Simulation summary

crystal & case & functional & d_min(N_ads-In_surf) [angstrom] & maximum adsorption-induced Si–N bond length change [angstrom] & maximum adsorption-induced C–N bond length change [angstrom] & maximum adsorption-induced Si–C bond length change [angstrom] \\
\hline
(dimethylamino)trimethylsilane (DMATMS) adsorbed on the bare InAs(110) surface & coverage 0.64 × 10¹⁴ cm⁻², molecular state & r2SCAN+rVV10 & 2.41 & 0.080 & 0.031 & -0.020 \\